Simulation summary

transition-state theory on r²SCAN+rVV10 run on bare Ru(0001), reaction CoCp2 → C10H9Co* + H* (by C-H scission; CoCp2 = bis(cyclopentadienyl)cobalt) at a full inhibitor layer of acetic acid (bound by AcOH → C2H3O2* + ½ H2; 7.6 per nm²), less one molecule per cell,, 1.57 nm² cell, gas at 10 Pa (remark: not checked against measurements; with estimated vibrations) finished: Arrhenius activation energy of the reaction from the adsorbed state (250 °C) = 1.80 eV, log10 of the prefactor of the reaction from the adsorbed state in s⁻¹ (250 °C) = 11.7, log10 of the rate constant of the reaction from the adsorbed state in s⁻¹ (250 °C) = -5.7, log10 of the reverse rate constant in s⁻¹ (250 °C) = 12.9, log10 of the reaction probability per collision (250 °C) = -19.1